formula & symmetry & method & remark & result \\
\hline
rhombohedral Li$_2$ZrTeO$_6$ & R3 & HSE06@PBE & - & calculated smallest direct gap 5.323 eV \\
hexagonal LiInC$_{12}$ & P6/mmm & DFT-r2SCAN & doubtful: it relaxed to a cell whose proportions differ from the given one's by over 8% & volume 11.7 Å³ per atom \\